Q: What does DFT (r2SCAN) give for CsF2 (I4/mmm)?
A: The me* is 29.00 m₀.

Q: What does r2SCAN+rVV10 give for AgBr2I (C2/m)?
A: The me* is 0.30 m₀.

Task: estimate the r2SCAN+rVV10 result for palladium dioxide (PdO2) (P-3m1).
Answer: me* 0.81 m₀

Task: estimate the r2SCAN+rVV10 result for Dy3PaS8Tl3 (R-3m).
Answer: me* 1.50 m₀

Task: estimate the r2SCAN+U result for CdCsI6U (P312).
Answer: me* 1.10 m₀

Q: What does r2SCAN+U give for Ca2MnInO5 (P21)?
A: The me* is 2.00 m₀.

Q: What does DFT (r2SCAN) give for alpha-potassium yttrium tungstate?
A: The me* is 4.10 m₀.

Task: estimate the r2SCAN+rVV10 result for CsCuKSb (Cmcm).
Answer: me* 0.44 m₀

Task: estimate the DFT (r2SCAN) result for CuGdOS (P4/nmm).
Answer: me* 0.40 m₀

Q: What does r2SCAN+rVV10 give for MoSe2Te2W (P-6m2)?
A: The me* is 0.71 m₀.

Task: estimate the DFT (r2SCAN) result for SbO(PO4) (P212121).
Answer: me* 0.51 m₀

Q: What does r2SCAN+U+rVV10 give for Ag2Cl6MnSr (R-3)?
A: The me* is 0.40 m₀.

Q: What does r2SCAN+U give for AlFeNa2O4 (P2/m)?
A: The me* is 2.40 m₀.

Task: estimate the r2SCAN+rVV10 result for BrFGe (P21/m).
Answer: me* 0.37 m₀

Task: estimate the r2SCAN+rVV10 result for Cl4NaOTa (C2).
Answer: me* 1.50 m₀

Q: What does r2SCAN+rVV10 give for C8H6MoO3 (P21/c)?
A: The me* is 18.00 m₀.

Q: What does r2SCAN+rVV10 give for Sr2ScAlTe5 (Cmc21)?
A: The me* is 0.59 m₀.

Task: estimate the DFT (r2SCAN) result for KO8P3 (P-3).
Answer: me* 0.64 m₀

Task: estimate the r2SCAN+rVV10 result for Cs2Ga6Ge3Te14 (P-3m1).
Answer: me* 0.25 m₀

Task: estimate the DFT (r2SCAN) result for NaS2Sm (R-3m).
Answer: me* 0.55 m₀

Q: What does r2SCAN+rVV10 give for AsCl6Cs2Rb (Fm-3m)?
A: The me* is 0.79 m₀.

Q: What does r2SCAN+rVV10 give for C8H5FeNO2 (P212121)?
A: The me* is 6.70 m₀.

Task: estimate the r2SCAN+rVV10 result for KYGe2Br8 (P-1).
Answer: me* 0.94 m₀

Q: What does r2SCAN+rVV10 give for Cu2TcBr6 (R-3)?
A: The me* is 2.80 m₀.